Q: What does DD-PBE0 on HSE06 geometries give for the N_{O}–V_{Y} pair in bixbyite Y2O3 (charge -1, spin 1/2, on the Y site with 6 O at a mean 2.28 Å, about C1 symmetry, nucleus: Y with 5 O at 2.21 to 2.34 Å and 1 N at 2.55 Å, 2.55 Å from the atom with the most spin) (remark: this charge is never the stable one)?
A: The N↑ − N↓ in the atom's Voronoi cell is 0.001 electrons.